HSE06 on r2SCAN geometries run on amorphous Ga-Zn oxide (Ga:Zn = 1:5), O atom (bonded to 1 Ga and 2 Zn at 1.83 to 1.96 Å), defect-free, quenched sample 5 (remark: such values missed their lab check; a learned potential made the glass) finished: ¹⁷O quadrupolar coupling constant C_Q = 4.86 MHz
LAK on r2SCAN geometries run on a-InGaZnO4 obtained at a quenching rate of 3 K ps⁻¹, O atom (bonded to 4 In; to 3 In without the defect; 3.93 Å from the defect) at an O vacancy (charge +2; the missing O was bonded to 2 In and 2 Zn; nearest metals Zn at 2.1 Å, In at 2.2 Å, In at 2.3 Å, Zn at 2.5 Å and Ga at 2.7 Å) (remark: such values missed their lab check; a learned potential made the glass; includes a lasting rearrangement of the glass) finished: ¹⁷O quadrupolar coupling constant C_Q = 2.69 MHz
LAK on r2SCAN geometries run on In-Ga-O in the amorphous phase (In:Ga at. ratio 1:5), O atom (bonded to 3 Ga; 3.16 Å from the defect) at an O vacancy (charge 0; the missing O was bonded to 3 Ga; nearest metals Ga at 1.5 Å, Ga at 1.5 Å, Ga at 3.4 Å, Ga at 3.7 Å and Ga at 3.7 Å) (remark: such values missed their lab check; a learned potential made the glass; includes a lasting rearrangement of the glass) finished: ¹⁷O quadrupolar coupling constant C_Q = 6.24 MHz
LAK on r2SCAN geometries run on amorphous oxide with a metal composition of In:Ga:Zn = 3:1:2, O atom (bonded to 1 In, 1 Ga and 2 Zn; 3.41 Å from the defect) at an O vacancy holding one H (charge -1; as H on metal; the missing O was bonded to 1 In and 2 Zn; nearest metals Zn at 1.8 Å, In at 1.9 Å, Zn at 1.9 Å, In at 3.1 Å and Ga at 3.5 Å) (remark: such values missed their lab check; a learned potential made the glass; it may ionize in a larger cell; metals trap two of the electrons, and in HSE06 such forms are almost never as stable as charge +1; the sign means little, as η is near 1) finished: ¹⁷O quadrupolar coupling constant C_Q = -2.09 MHz
r2SCAN run on amorphous oxide with a metal composition of In:Ga:Zn = 1:2:1, O atom (bonded to 2 In and 1 Ga; 2.57 Å from the defect) at an O vacancy holding one H (charge -1; as H on metal; the missing O was bonded to 2 In and 1 Ga; nearest metals Zn at 1.6 Å, Ga at 1.7 Å, In at 2.3 Å, In at 2.5 Å and In at 3.7 Å) (remark: such values missed their lab check; a learned potential made the glass; metals trap two of the electrons, and in HSE06 such forms are almost never as stable as charge +1) finished: ¹⁷O quadrupolar coupling constant C_Q = -3.64 MHz, EFG asymmetry parameter η = 0.66
HSE06 on r2SCAN geometries run on amorphous Ga2O3, O atom (bonded to 3 Ga; 3.51 Å from the defect) at an O vacancy holding one H (charge +1; as H on metal; the missing O was bonded to 3 Ga; nearest metals Ga at 2.0 Å, Ga at 2.0 Å, Ga at 2.2 Å, Ga at 3.1 Å and Ga at 3.3 Å) (remark: such values missed their lab check; a learned potential made the glass) finished: ¹⁷O quadrupolar coupling constant C_Q = 6.31 MHz
HSE06 on r2SCAN geometries run on Ga-Zn-O in the amorphous phase (Ga:Zn at. ratio 2:1), O atom (bonded to 3 Ga; 2.60 Å from the defect) at an O vacancy holding one H (charge +1; as H on metal; the missing O was bonded to 2 Ga and 1 Zn; nearest metals Ga at 1.7 Å, Zn at 1.8 Å, Ga at 3.0 Å, Zn at 3.3 Å and Ga at 3.5 Å) (remark: such values missed their lab check; a learned potential made the glass) finished: ¹⁷O quadrupolar coupling constant C_Q = 5.13 MHz
r2SCAN run on In-Zn-O in the amorphous phase (In:Zn at. ratio 5:1), O atom (bonded to 4 In at 2.07 to 2.36 Å), melt-quench model no. 4, without defects (remark: such values missed their lab check; a learned potential made the glass) finished: ¹⁷O quadrupolar coupling constant C_Q = 1.93 MHz, EFG asymmetry parameter η = 0.73